- theta-alumina, Si–Si defect pair (Si_Al–Si_Al), -1 charge state, S = 1/2, on a 4-fold coordinated Al site (mean Al–O distance 1.77 Å) and a 6-fold one (mean Al–O distance 1.93 Å), near-Cs symmetry: PBEsol on HSE06 geometries (remark: this charge is never the stable one) net spin magnetization summed over all Al sites 0.34 electrons, net spin magnetization summed over all O sites 0.38 electrons, net spin magnetization summed over all Si sites 0.28 electrons
- low-density a-InGaZnO4 (ρ = 5.24 g/cm³), O atom (bonded to 2 In and 1 Zn; to 3 In and 1 Zn without the defect; 3.25 Å from the defect) at interstitial H (charge +1; as a hydroxyl; nearest metals Zn at 2.5 Å, In at 2.7 Å, Zn at 3.0 Å, Zn at 3.1 Å and Ga at 3.4 Å): r2SCAN (remark: such values missed their lab check; a learned potential made the glass; includes a lasting rearrangement of the glass) ¹⁷O quadrupole coupling constant (C_Q) 4.24 MHz, EFG asymmetry parameter η 0.82
- diamond cubic Si in Fd-3m, S on Si's site, charge +1, spin 1/2, about Td symmetry, nucleus: Si with 3 Si at 2.34 Å and 1 S at 2.44 Å, with the most spin, mean of 4 alike: HSE06 (remark: the isotropic part lacks core polarization) smallest-magnitude principal value of the ²⁹Si hyperfine tensor -13.6 MHz, ²⁹Si principal hyperfine coupling constant (intermediate in magnitude) -13.6 MHz, largest-magnitude principal value of the ²⁹Si hyperfine tensor -49.2 MHz
- amorphous In-Zn oxide (In:Zn = 5:1), O atom (bonded to 3 In; 3.11 Å from the defect) at an O vacancy holding two H (charge 0; as two H on metals; the missing O was bonded to 2 In and 1 Zn; nearest metals Zn at 1.9 Å, In at 2.2 Å, In at 2.4 Å, Zn at 3.2 Å and In at 3.4 Å): r2SCAN (remark: such values missed their lab check; a learned potential made the glass; the structure isn't a minimum in HSE06) ¹⁷O quadrupole coupling constant (C_Q) 4.10 MHz, EFG asymmetry parameter η 0.56
- Pt(C2H5)F5 adsorbed on Pt(111): rev-vdW-DF2 q_Bader(ads) -1.06 e, work function shift on adsorption at 1 adsorbate per 1.29 nm² 0.87 eV, top harmonic vibrational frequency of the adsorbed species 3048 cm⁻¹
- the reaction C2H4* → 2 CH2* on Si-terminated PtSi(011) (axes b < a < c) precovered with 15.8 Si per nm², 1.58 nm² cell: RPBE//rev-vdW-DF2 (remark: the surface itself rearranges; the layer rearranges into a higher form than its reference, and a lower one may exist; the barrier may be too high, as the path starts above the reactants' lowest state; the search may have missed a lower arrangement of the layer) E_a from the adsorbed reactant 2.36 eV
- w-aluminum nitride, Sc–vacancy defect pair (Sc_Al–V_N), charge +3, atom: Sc with 4 N at 2.00 to 2.86 Å, part of the defect: PBEsol ΔSCF on r2SCAN geometries (remark: such values missed their lab check, which had only other elements) Sc 2p core-level shift with respect to Sc_Al in the 0 charge state 2.18 eV
- monoclinic gallium oxide, Al–Fe defect pair (Al_Ga–Fe_Ga), charge +1, spin 2, on the Ga site with 6 O at a mean 2.00 Å and the Ga site with 6 O at a mean 2.00 Å, about C1 symmetry, nucleus: O with 2 Ga at 1.84 to 1.94 Å and 1 Fe at 1.97 Å, 1.97 Å from the atom with the most spin: r2SCAN on HSE06 geometries (remark: the ground state is unsure) ¹⁷O NQCC 4.26 MHz, Voronoi spin population of the atom 0.202 electrons